Computed values

At the rev-vdW-DF2 level, CH3C(N)NC on Al/Ru-terminated RuAl(110) shows a longest C-H bond length within the adsorbate of 1.10 Å.
According to rev-vdW-DF2, CH3OH adsorbed on Rh(111) precovered with 1.9 (Cp) per nm² (1.57 nm² cell) has a longest C-H bond length within the adsorbate of 1.11 Å, a C-O bond length within the adsorbate of 1.43 Å and a O-H bond length within the adsorbate of 0.99 Å.